When substitutional Si at the Al site 2.5 Å below the Al/Sc-terminated Al₃Sc(111) surface is calculated with rev-vdW-DF2, the z(Si) − z(top atoms of clean surface) is -2.56 Å, the Si offset from the lattice site is 0.05 Å, the shortest d(Si–Sc) is 2.74 Å, the shortest d(Si–Al) is 2.85 Å, the q_Bader(Si) is -1.37 e and the maximum host-atom displacement is 0.15 Å.

We ran rev-vdW-DF2 on Si absorbed interstitially just under the (110) surface of Ta (1.6 × 10¹⁴ Si atoms/cm², most stable position in the 2.15–4.3 Å depth range) (remark: metastable, as a structure with a displaced host atom lies over 1 eV lower) and found that its z(Si) − z(top atoms of clean surface) is -3.34 Å, its shortest d(Si–Ta) is 2.33 Å and its q_Bader(Si) is -0.99 e.

We ran rev-vdW-DF2 on Si in place of one Nb atom 4.1 Å below the Si-terminated NbSi2(10-12) surface and found that its z(Si) − z(top atoms of clean surface) is -3.83 Å, its Si offset from the lattice site is 0.77 Å, its distance from the Si atom to its nearest Si neighbor is 2.42 Å, its shortest d(Si–Nb) is 2.65 Å, its q_Bader(Si) is -0.13 e and its maximum host-atom displacement is 0.35 Å.

When one Si atom filling a single Rh vacancy 0.2 Å beneath the Al/Rh-terminated (110) facet of RhAl is calculated with rev-vdW-DF2, the z(Si) − z(top atoms of clean surface) is -0.07 Å, the Si offset from the lattice site is 0.12 Å, the shortest d(Si–Rh) is 2.65 Å, the shortest d(Si–Al) is 2.71 Å, the q_Bader(Si) is -0.58 e and the maximum host-atom displacement is 0.34 Å.

When Si in place of one Cu atom 1.0 Å below the Al-terminated θ-CuAl2(001) surface is calculated with rev-vdW-DF2, the z(Si) − z(top atoms of clean surface) is -0.75 Å, the Si offset from the lattice site is 0.22 Å, the shortest d(Si–Cu) is 2.54 Å, the shortest d(Si–Al) is 2.57 Å, the q_Bader(Si) is -1.87 e and the maximum host-atom displacement is 0.17 Å.

When Si in place of one Mo atom 5.0 Å below the Si-terminated tetragonal MoSi2(112) surface is calculated with rev-vdW-DF2, the z(Si) − z(top atoms of clean surface) is -4.71 Å, the Si offset from the lattice site is 0.36 Å, the distance from the Si atom to its nearest Si neighbor is 2.51 Å, the shortest d(Si–Mo) is 2.91 Å, the q_Bader(Si) is -0.04 e and the maximum host-atom displacement is 0.39 Å.

When the Si_Pt antisite 4.0 Å below the Si-terminated PtSi(011) surface (lattice parameters b < a < c) is calculated with rev-vdW-DF2, the z(Si) − z(top atoms of clean surface) is -3.98 Å, the Si offset from the lattice site is 0.27 Å, the distance from the Si atom to its nearest Si neighbor is 2.35 Å, the shortest d(Si–Pt) is 2.53 Å, the q_Bader(Si) is 0.36 e and the maximum host-atom displacement is 0.34 Å.

When atomic Si on the Al/Ir-terminated IrAl(110) surface (2.0 Si atoms/nm², most stable site) is calculated with rev-vdW-DF2, the z(Si) − z(top atoms of clean surface) is 1.69 Å, the shortest d(Si–Ir) is 2.36 Å, the shortest d(Si–Al) is 2.85 Å and the q_Bader(Si) is 0.64 e.

When Si in place of one Ti atom 1.1 Å below the Si/Ti-terminated Ti5Si3(0001) surface is calculated with rev-vdW-DF2, the z(Si) − z(top atoms of clean surface) is -0.95 Å, the Si offset from the lattice site is 0.18 Å, the distance from the Si atom to its nearest Si neighbor is 2.48 Å, the shortest d(Si–Ti) is 2.77 Å, the q_Bader(Si) is -0.21 e and the maximum host-atom displacement is 0.13 Å.

When Si in place of one N atom 2.4 Å below the N-terminated ε-TaN(10-11) surface is calculated with rev-vdW-DF2, the z(Si) − z(top atoms of clean surface) is -2.21 Å, the Si offset from the lattice site is 0.25 Å, the shortest d(Si–Ta) is 2.29 Å, the shortest d(Si–N) is 2.58 Å, the q_Bader(Si) is -0.23 e and the maximum host-atom displacement is 0.42 Å.

We ran rev-vdW-DF2 on antisite silicon on the nickel sublattice of NiSi at 3.3 Å depth from the Ni/Si-terminated (010) surface (lattice parameters b < a < c) and found that its z(Si) − z(top atoms of clean surface) is -3.25 Å, its Si offset from the lattice site is 0.08 Å, its distance from the Si atom to its nearest Si neighbor is 2.42 Å, its shortest d(Si–Ni) is 2.55 Å, its q_Bader(Si) is 0.10 e and its maximum host-atom displacement is 0.23 Å.

We ran rev-vdW-DF2 on one Si atom filling a single Co vacancy 0.2 Å beneath the Al/Co-terminated (110) facet of CoAl and found that its z(Si) − z(top atoms of clean surface) is 0.01 Å, its Si offset from the lattice site is 0.21 Å, its shortest d(Si–Co) is 2.51 Å, its shortest d(Si–Al) is 2.59 Å, its q_Bader(Si) is -1.03 e and its maximum host-atom displacement is 0.34 Å.

When one Si atom filling a single Ni vacancy 4.2 Å beneath the Al/Ni-terminated (110) facet of NiAl is calculated with rev-vdW-DF2, the z(Si) − z(top atoms of clean surface) is -4.01 Å, the Si offset from the lattice site is 0.14 Å, the shortest d(Si–Al) is 2.57 Å, the shortest d(Si–Ni) is 2.66 Å, the q_Bader(Si) is -1.46 e and the maximum host-atom displacement is 0.20 Å.

We ran rev-vdW-DF2 on Si absorbed interstitially just under the (111) surface of Ir (1.7 × 10¹⁴ Si atoms/cm², most stable position in the 2.15–4.3 Å depth range) (remark: metastable, as a structure with a displaced host atom lies over 1 eV lower) and found that its z(Si) − z(top atoms of clean surface) is -3.13 Å, its shortest d(Si–Ir) is 2.23 Å and its q_Bader(Si) is 2.05 e.

We ran rev-vdW-DF2 on one Si atom filling a monovacancy 2.3 Å beneath the Pt(111) surface and found that its z(Si) − z(top atoms of clean surface) is -1.86 Å, its Si offset from the lattice site is 0.58 Å, its shortest d(Si–Pt) is 2.46 Å, its q_Bader(Si) is 1.27 e and its maximum host-atom displacement is 0.24 Å.